Within HISS, a Si dangling bond (backed by three Si, a model of the Pb1 centre) near the interface of nitrided SiO2 layer on Si(001) (located in Si, interface 2 at a distance of 0.6 Å) (remark: one site in one model; the same calculation in HSE06 failed its lab check) is found to have a (0/-1) charge transition level above the Si VBM of 1.24 eV.